We ran PBEsol on Ca2MgRh2 (space group Immm) and found that its formation energy from the elements is -0.36 eV per atom. We ran PBEsol on MnFe5CoGe (space group Pm) and found that its formation energy from the elements is -0.04 eV per atom.